Computed values

MoP$_{2}$ (Cmc2$_{1}$)
functional: DFT-PBEsol
atomic volume: 14.4 A^3/atom

C$_{6}$H$_{4}$S$_{4}$ (P2$_{1}$/c)
functional: HSE06+D3(BJ)
calculated band-gap energy: 2.22 eV

InGa$_{5}$B$_{2}$P$_{8}$ (R3m), +1.6% axial strain in the [0001] direction
functional: DFT (r2SCAN)
atomic volume: 18.9 A^3/atom

NbAlMo$_{6}$ (P4/mmm)
functional: rVV10
density of electronic states g(E) within roughly 0.2 eV on either side of the Fermi level: 0.867 states/eV per atom

Hf$_{2}$ZrTiO$_{8}$ (C2/m), +1.5% biaxial strain parallel to (001)
functional: DFT-PBEsol
hole conductivity effective mass (directional harmonic mean): 2.168 mₑ
E$_{strained}$ − E$_{unstrained}$: 4.748 meV/atom
mean in-plane normal stress in the tension-positive convention: 4.492 GPa

CuAlTe$_{2}$ (Pmm2)
functional: hybrid DFT (HSE06)
volumetric mass density: 5.200 g cm⁻³
mean NN distance: 2.604 Å
observed: CuAlTe2 (chalcopyrite, I-42d): density 5.5 g/cm³

AlTi$_{4}$Mo$_{5}$ (P4/mmm)
functional: DFT-PBEsol
atomic volume: 15.3 A^3/atom

Ti$_{2}$Mo$_{5}$Co (Pmmm), ε = +3% along [100], all other strain components zero
functional: hybrid DFT (HSE06)
calculated band-gap energy: 0.00 eV